First-principles data

Compound  System  Theory  Remark  Result
vacancy-compensated Lu-doped Pca2₁ Hf₀.₅Zr₀.₅O₂, Lu on 6.25% of cation sites and vacancies on 1.56% of O sites  (111) thin film under -2% biaxial strain, one quasirandom Hf₁₅Zr₁₅Lu₂O₆₃ supercell  r²SCAN+rVV10  -  average Z*_Born(Lu) 3.86 e; average Z*_Born(Hf) 5.21 e; average Z*_Born(Zr) 5.30 e; average Z*_Born(O) -2.63 e
tetragonal (P42/nmc) Hf0.5Zr0.5O2 with Lu on 6.25% of the cation sites and Ta on 6.25% of the cation sites  stress-free, one quasi-random Hf14Zr14Lu2Ta2O64 cell  r²SCAN+rVV10  -  average Z*_Born(Lu) 3.96 e; average Z*_Born(Hf) 5.32 e; average Z*_Born(Zr) 5.41 e; average Z*_Born(Ta) 6.14 e; average Z*_Born(O) -2.66 e
polar orthorhombic (Pca21) HfO₂ with Lu on 6.25% of the cation sites and Nb on 6.25% of the cation sites  fully relaxed, single Hf₂₈Lu₂Nb₂O₆₄ SQS  r²SCAN+rVV10  -  average Z*_Born(Lu) 3.91 e; average Z*_Born(Hf) 5.23 e; average Z*_Born(Nb) 6.17 e; average Z*_Born(O) -2.60 e
tetragonal (P42/nmc) ZrO2 with Lu on 12.5% of the cation sites and Nb on 12.5% of the cation sites  stress-free, one quasi-random Zr24Lu4Nb4O64 cell  r²SCAN+rVV10  -  average Z*_Born(Lu) 4.02 e; average Z*_Born(Zr) 5.47 e; average Z*_Born(Nb) 5.98 e; average Z*_Born(O) -2.68 e
monoclinic ZrO₂, space group P21/c, with Lu on 3.12% and Nb on 3.12% of cation sites  fully relaxed, single Zr₃₀LuNbO₆₄ SQS  r²SCAN+rVV10  -  average Z*_Born(Lu) 3.89 e; average Z*_Born(Zr) 5.31 e; average Z*_Born(Nb) 6.24 e; average Z*_Born(O) -2.65 e
polar orthorhombic (Pca21) HfO₂ with Lu on 12.5% of the cation sites and Nb on 12.5% of the cation sites  fully relaxed, single Hf₂₄Lu₄Nb₄O₆₄ SQS  r²SCAN+rVV10  -  average Z*_Born(Lu) 3.91 e; average Z*_Born(Hf) 5.26 e; average Z*_Born(Nb) 6.20 e; average Z*_Born(O) -2.60 e
P42/nmc-phase ZrO₂ whose cation sites are 6.25% Lu and whose O sites are 1.56% vacant, the vacancies compensating the dopant  epitaxial constraint: polar phase (111), biaxial strain +2%, orientation of lowest energy for this phase, 1 SQS, Zr₃₀Lu₂O₆₃  r²SCAN+rVV10  the tetragonal cell is distorted, and is tetragonal only on average  average Z*_Born(Lu) 3.95 e; average Z*_Born(Zr) 5.35 e; average Z*_Born(O) -2.67 e
tetragonal (P42/nmc) Hf₀.₅Zr₀.₅O₂ co-doped with 12.5 at.% Lu and 12.5 at.% Nb (cation basis)  fully relaxed, single Hf₁₂Zr₁₂Lu₄Nb₄O₆₄ SQS  r²SCAN+rVV10  -  average Z*_Born(Lu) 4.00 e; average Z*_Born(Hf) 5.35 e; average Z*_Born(Zr) 5.43 e; average Z*_Born(Nb) 5.97 e; average Z*_Born(O) -2.65 e
polar orthorhombic (Pca21) ZrO2 with Lu on 3.12% of the cation sites and Ta on 3.12% of the cation sites  stress-free, one quasi-random Zr30LuTaO64 cell  r²SCAN+rVV10  -  average Z*_Born(Lu) 3.95 e; average Z*_Born(Zr) 5.38 e; average Z*_Born(Ta) 6.31 e; average Z*_Born(O) -2.68 e
vacancy-compensated Lu-doped Pca2₁ ZrO₂, Lu on 12.5% of cation sites and vacancies on 3.12% of O sites  fully relaxed, single Zr₂₈Lu₄O₆₂ SQS  r²SCAN+rVV10  -  average Z*_Born(Lu) 3.87 e; average Z*_Born(Zr) 5.32 e; average Z*_Born(O) -2.65 e